Calculated properties

[HSE06] MgO [Fm-3m], Ga on Mg's site, charge 0, spin 1/2, about Oh symmetry, nucleus: Mg with 6 O at 2.06 to 2.11 Å, 4.24 Å from the atom with the most spin, mean of 6 alike (remark: this charge is never the stable one; the isotropic part lacks core polarization): ²⁵Mg Fermi contact term a_iso = -7.04 MHz, ²⁵Mg axial hyperfine parameter b (A∥ = a + 2b) = -0.32 MHz
[HISS + transition-state theory with r²SCAN prefactors] H_i defect in amorphous In-Ga-Zn oxide, cation ratio In:Ga:Zn = 1:1:2, realization no. 6 of the 162-atom cell (remark: a learned potential made the glass; the activation energy is too high, to judge by measurements): log10 of the defect diffusion coefficient in cm²/s for charge state +1 at 100 °C = -17.0, log10 of the defect diffusion coefficient in cm²/s for charge state +1 at 200 °C = -13.7, log10 of the defect diffusion coefficient in cm²/s for charge state +1 at 300 °C = -11.6, log10 of the defect diffusion coefficient in cm²/s for charge state +1 at 400 °C = -10.2
[HSE06] wurtzite AlN [P63mc], Hg on Al's site, charge +1, spin 1, about Cs symmetry, nucleus: Hg with 4 N at 2.11 to 2.26 Å, part of the defect, 2.26 Å from the atom with the most spin: Voronoi spin population of the atom = 0.174 electrons, s-projected spin magnetization within the atom's PAW sphere = -0.040 electrons, local p-channel spin population (PAW-sphere projection) = 0.069 electrons, d-projected spin magnetization within the atom's PAW sphere = 0.149 electrons
[LC-ωPBE-D3(BJ)/SMD//B3LYP-D4] H3PO4-assisted hydrolysis of the Ge–Si bond in the SiGe cluster model GeH(SiH3)(OH)-SiH3 in aqueous solution, 3 extra explicit H2O, [etchant] = 1 M, direct route, no adduct (remark: this method missed its lab check; in ωB97M-V/SMD it lies below a neighboring minimum, so is no barrier from that side): relative Gibbs energy of TS2 (hydrogen transfer, 25 °C, separated reactants as zero) = 173.7 kJ/mol, ΔG(separated reactants → TS3) at 25 °C with 2 H transfers in TS3 = 167.1 kJ/mol
[HSE06 ΔSCF on r²SCAN+rVV10 geometries] (2×1)-reconstructed bare diamond(100) surface with unbuckled dimers, N atom (in C8H23HfN4; bonded to 2 C and Hf; N-C 1.45 to 1.46 Å, N-Hf 2.07 Å; one of 2 alike) of reacted Hf(NMe2)4 (split into C8H23HfN4 (on C) and H (on C)), surface coverage 0.99 nm⁻² (remark: its lab check passed, but had no case like this; other products may be lower): N 1s BE (vs. E_vac of the adsorbate-free surface, one-point calibration to experiment) = 402.69 eV
[rev-vdW-DF2//r²SCAN+rVV10] initially bare Rh(111), after adsorbing 5.4 O per nm², 0.75 nm² cell (remark: r2SCAN+rVV10 missed its lab check on level shifts; r2SCAN+rVV10's magnetism here may be an artefact): work function (WF) = 6.04 eV, work function change relative to the unmodified surface = 0.60 eV
[HSE06 ΔSCF on r²SCAN geometries] amorphous indium zinc oxide with an atomic In:Zn ratio of 1:2, O atom (of a hydroxyl; neighbours Zn at 2.03 Å (which has 5 O), Zn at 2.05 Å (4 O), In at 2.26 Å (6 O); H at 0.969 Å; 0.97 Å from the defect) at interstitial H (charge +1; as a hydroxyl; nearest metals Zn at 2.4 Å, Zn at 2.4 Å, Zn at 2.5 Å, Zn at 2.6 Å and In at 2.8 Å) (remark: a learned potential made the glass; without the cell's charged background, about 0.2 eV higher per unit of positive charge): ΔBE(O 1s) relative to the O mean in the defect-free film = 2.01 eV
[r²SCAN on HSE06 geometries] HfZrO4 [Pc], Co on Hf's site, polar orthorhombic phase, Hf and Zr in alternate (001) planes, charge -3, spin 1, about C1 symmetry, nucleus: O with 1 Hf at 2.08 Å, 2 Zr at 2.11 to 2.17 Å and 1 Co at 2.35 Å, 2.35 Å from the atom with the most spin (remark: in a test radical the isotropic part was over 25% off the all-electron value): ¹⁷O isotropic hyperfine coupling constant = -12.4 MHz, A_dip(¹⁷O) (A∥ = A_iso + 2A_dip) = -2.29 MHz
[HSE06] Ge, pair made of substitutional boron and the vacancy, spin magnetic moments of 0 and 1 μB in charge states -1 and -2, respectively (remark: the spin is unsure; the pair isn't bound at some charges; depends on the cell's size): mass-weighted atomic displacement between the relaxed -1 and -2 charge states = 2.75 amu^½ Å, maximum ionic displacement between the -1 and -2 charge states = 0.13 Å
[DD-PBE0 on HSE06 geometries] monoclinic Ga2O3, pair made of an indium-for-gallium substitution and a sulfur-for-oxygen substitution, charge +1, spin 1/2, on the O site with 3 Ga at a mean 1.91 Å and the Ga site with 6 O at a mean 2.00 Å, about C1 symmetry, nucleus: In with 5 O at 2.06 to 2.18 Å and 1 S at 2.53 Å, part of the defect, 2.53 Å from the atom with the most spin (remark: this charge is never the stable one): ¹¹⁵In nuclear quadrupole coupling constant = 116 MHz, Voronoi spin population of the atom = 0.040 electrons
[PBE0-D3(BJ)/SMD//B3LYP-D4] the aqueous oxidation of the Ge-Si bond of GeH(SiH3)(OH)-SiH3 (a cluster model of SiGe) by peracetic acid with HF, 3 further explicit waters, etchant at 1 mol/L, its parts already together, multistep oxidation (remark: this method missed its lab check; ωB97M-V's barriers for Ge and SiGe are far above those from measured etch rates): Gibbs free energy barrier at 25 °C (largest rise from the reactants or any preceding minimum) = 66.3 kJ/mol, log10(k_Eyring/s⁻¹) per bond at 25 °C with 1 mol/L pre-associated etchant = 1.2
[ωB97M-V/SMD//B3LYP-D4] oxidative attack of H2O2 on the In–P bond of the In(OH)2(H2O)–PH2 cluster model of InP in water, etchant conc. 1 M, multistep oxidation, 0 extra explicit H2O (remark: this method missed its lab check; includes the metal's uptake of water; the metal may hold too few waters): electronic energy ΔE of the prereaction complex referenced to the free reactants = -53.0 kJ/mol, electronic energy of the first transition state relative to the separated reactants (2 H transfers) = 77.9 kJ/mol, electronic energy of the first intermediate relative to the separated reactants (with the bond whole and no new group other than water on the metal) = 2.5 kJ/mol, ΔE(TS2) relative to separated reactants, In-O bond formation with H transfer = 42.8 kJ/mol, second-intermediate electronic energy (bond not yet cleaved, incoming non-water group coordinated to the metal, zero at infinitely separated reactants) = 0.8 kJ/mol, E_el(product complex) − E_el(separated reactants) = -357.6 kJ/mol
[harmonic transition-state theory on optB88-vdW//rev-vdW-DF2] the reaction CH3NCH2* → CH2NCH2* + H* on Pt(111) (remark: the same calculation in rev-vdW-DF2 missed its lab check on barriers): log10(k_f/s⁻¹) at 200 °C = 6.6, log10(k_f/s⁻¹) at 300 °C = 7.8, log10(k_f/s⁻¹) at 400 °C = 8.6, log10 of the reverse rate constant in s⁻¹ at 300 °C, per site at unit coverages = 7.2, log10 γ at 300 °C, γ = reaction probability per gas-surface collision = 0.0
[rev-vdW-DF2] Si(111) slab bearing a single chemisorbed OH on every top-layer atom, band of the umbrella of CH3 bonded to Si (3 modes per cell) at the reacting site after the step O-H* + SiMe3(NMe2) → O-SiMe3* + HNMe2, computational cell 1.2 nm² in area (remark: an idealized termination; the product may have lower forms): harmonic freq. (intensity-weighted avg.) = 1234 cm-1
[G0W0@ωB97X-D3(BJ)//ωB97X-D3(BJ)] gaseous RhCp(C4H6), name: (butadiene)(cyclopentadienyl)rhodium (remark: not checked against measurements): binding energy of occupied level 7, counted from the highest, with levels of like energy grouped = 11.3 eV, binding energy of occupied level 8, counted from the highest, with levels of like energy grouped = 12.9 eV, binding energy of occupied level 9, counted from the highest, with levels of like energy grouped = 13.1 eV, binding energy of occupied level 10, counted from the highest, with levels of like energy grouped = 13.7 eV, binding energy of occupied level 11, counted from the highest, with levels of like energy grouped = 14.0 eV, binding energy of occupied level 12, counted from the highest, with levels of like energy grouped = 14.9 eV
[PW6B95-D3(BJ)//ωB97X-D3(BJ)] intermediate species in the vapor-phase ligand exchange of Sc(CH3)Br2 with Al(CH3)3 producing Sc(CH3)2Br and Al(CH3)2Br, S = 0, new bonds formed and old bonds not yet broken (remark: not checked against measurements): relative enthalpy ΔH at 298 K (isolated reactants taken as zero) = -139.6 kJ/mol
[DD-PBE0] molecular O2 at an interstitial site in a-Ga-Zn-O (Ga:Zn atomic ratio 1:2) (remark: a learned potential made the glass; not checked against measurements, and a related check on crystals missed): std. dev. over void-side sites of the effective correlation energy U = 0.28 eV
[LAK on r²SCAN geometries] amorphous oxide with a metal composition of In:Ga:Zn = 3:1:2, Ga atom (bonded to 4 O; 3.47 Å from the defect) at an O vacancy (charge 0; the missing O was bonded to 4 In; nearest metals In at 2.0 Å, In at 2.1 Å, In at 2.2 Å, In at 2.6 Å and Ga at 3.5 Å) (remark: such values missed their lab check; a learned potential made the glass; includes a lasting rearrangement of the glass): ⁷¹Ga quadrupolar coupling constant C_Q = 16.4 MHz
[HSE06-D3(BJ)//r²SCAN+rVV10] clean rutile SnO2(110) surface, etch step CCl4(g) → CCl3 (near the surface, with no covalent bond to it) + Cl (on 1 Sn), where the CCl3 is held as a cation (CCl4 breaking its C-Cl bond), simulation box with 1.29 nm² in-plane area (remark: sensitive to the slab's thickness; the product is barely a minimum): theoretical electronic band gap of the product-adsorbed thin slab, with surface states included = 1.82 eV
[HSE06] GaAs, cobalt-for-gallium substitution, charge -1, spin 3/2, about Td symmetry, nucleus: Ga with 4 As at 2.43 to 2.46 Å, 3.98 Å from the atom with the most spin, mean of 12 alike (remark: the isotropic part lacks core polarization): Fermi contact term for ⁶⁹Ga = 11.7 MHz, dipolar hyperfine coupling T(⁶⁹Ga) (A∥ = A_iso + 2T) = 0.68 MHz
[r²SCAN+rVV10] short-circuited Ru(0001)/Pca2_1-ZrO2(111)/Ru(0001) heterostructure, 6 cation planes thick, hcp Ru strained to fit the film, abrupt single-domain model, polarization counted from cubic fluorite, polarized from bottom to top, with one O vacancy just above cation plane 4 from the bottom (by its place in the cubic fluorite), on a site that is fourfold in the bulk, one per 46 Å², neutral cell (remark: not checked against measurements): E_f(vacancy) (vs. O2 at 0 K, uncorrected) = 6.38 eV, ΔN_e (Bader, defect to bottom electrode's own atoms) = 0.02, Bader electron transfer from the defect to the top electrode atoms = 0.06
[HSE06] As_Ga near the HfO2/GaAs(110) interface, 7.1 Å deep in GaAs at the lower interface 2, GaAs(110)/HfO2, 4 As neighbours (remark: one site in one model; this method missed its lab check): disproportionation energy U_eff for 2 D^q → D^(q+1) + D^(q−1), q = +1 = 0.37 eV, disproportionation energy U_eff for 2 D^q → D^(q+1) + D^(q−1), q = 0 = 0.81 eV, disproportionation energy U_eff for 2 D^q → D^(q+1) + D^(q−1), q = -1 = -0.21 eV
[HSE06] ordered In0.25Al0.75P [P-43m, #215], tantalum-for-indium substitution, ordered phase of the alloy: PL band width W(300 K) for hole capture by the 0 state = 0.23 eV
[r²SCAN+rVV10 with HSE06 band edges + a polaron self-interaction correction] ordered Mg0.75Cd0.25Te [P-43m, #215], potassium-for-cadmium substitution, ordered phase of the alloy (remark: not converged with the cell's size; this method missed its lab check on levels): zero-phonon transition energy for electron capture by the q = 0 defect = 1.85 eV, lattice reorganization energy λ (e⁻ capture, initial q = 0) = 0.28 eV, mean phonon energy ħω for electron capture at q = 0 = 24 meV, classical barrier height E_b for radiationless electron capture at defect charge 0 = 2.25 eV, PL FWHM (300 K, electron capture, initial charge 0) = 0.29 eV
[r²SCAN+rVV10//rev-vdW-DF2] the reaction AlH3(N(CH3)3)* → AlH3* + N(CH3)3* on Ru(0001) precovered with 11.8 F per nm², 1.02 nm² cell (remark: the same calculation in rev-vdW-DF2 missed its lab check on clean surfaces' barriers; any barrier to entering the layer is left out; only an estimate, as no saddle converged): transition-state energy referenced to the vapour-phase reactant = -1.32 eV
[HSE06 ΔSCF on r²SCAN+rVV10 geometries] β-Si3N4(0001) (6.0 OH/nm², 6.0 NH/nm²), Zr atom (in C12H33N4Zr; bonded to 4 N, and to O of the surface) of reacted Zr(NEtMe)4 (turned into C12H33N4Zr (with H from the slab, on O)), surface coverage 0.67 nm⁻² (remark: its lab check passed, but had no case like this; the surface is metastable, as it has a lower form; its calibration, in a metal, may not carry over; other products may be lower; less sure for a transition metal in a compound): Zr 3d5/2 BE (vs. E_vac of the adsorbate-free surface, one-point calibration to experiment) = 185.69 eV
[r2SCAN] pristine Mo(110) after an uptake of 4.8 N atoms nm⁻², recoil ejection of N from the surface, PKA: outermost N with 3 N–Mo bonds to the surface, direction: outward normal, cell: 0.84 nm², temperature: 0 K: mean length of its N-Mo bonds to the surface before the kick = 1.98 Å, QTAIM charge of the kicked N atom prior to the kick = -1.11 e, average Bader charge on the bonded Mo neighbours prior to recoil = 0.53 e
[HSE06 on r²SCAN geometries] amorphous indium zinc oxide with an atomic In:Zn ratio of 2:1, O atom (bonded to 3 In; 3.07 Å from the defect) at an O vacancy (charge +2; the missing O was bonded to 3 In and 1 Zn; nearest metals Zn at 2.1 Å, In at 2.4 Å, In at 2.5 Å, In at 3.0 Å and Zn at 3.7 Å) (remark: such values missed their lab check; a learned potential made the glass; includes a lasting rearrangement of the glass): ¹⁷O QCC (C_Q) = 3.94 MHz
[r²SCAN-D4/SMD//B3LYP-D4] Si–Cl bond-breaking reaction of Si(SiH3)3–Cl, a cluster model for Si following halogen-based etching, with HF2⁻(aq), no extra explicit waters, [etchant] = 1 mol/L, by an associative mechanism (remark: this method missed its lab check; no saddle was found, so a constrained structure stands in for it; with so few waters the separated reactants lie too high, so the etchant seems too reactive): Gibbs energy of the Si–Cl cleavage transition state (TS2) at 25 °C measured from the reactants at infinite separation = -13.6 kJ/mol
[PBEsol] Al [Fm-3m, #225], random distribution of Pd on the Al sublattice, c = 2.9/100 per lattice site: typical Pd–Pd NN distance = 4.39 Å, typical interatomic distance from palladium to the closest aluminum atom = 2.75 Å, typical Al–Al NN distance = 2.81 Å
[PBE0-D3(BJ)/SMD//B3LYP-D4 with no outer waters] aqueous conversion of [Ce(C2H3O3)(H2O)7]²⁺ (dodecahedral, doublet, ligand bound by 1 carboxyl O, protonated at alcohol O) to [Ce(C2H3O3)(H2O)6]²⁺ (dodecahedral, doublet, ligand bound by 1 alcohol OH and 1 carboxyl O, protonated at coordinated alcohol O), balanced by liquid water; ligand, in any protonation state: glycolate (remark: not checked against measurements): Gibbs energy change under standard-state conditions at 25 °C = -5.2 kJ/mol
[rev-vdW-DF2] the reaction ZrCpCl3* + H* → ZrCl3* + CpH* on Si-terminated ZrSi2(021) (axes c < a < b) (remark: this method missed its lab check; the saddle is only one stage's, and another may be higher; DFT didn't follow the whole path): activation barrier from reactants adsorbed at infinite separation = 2.22 eV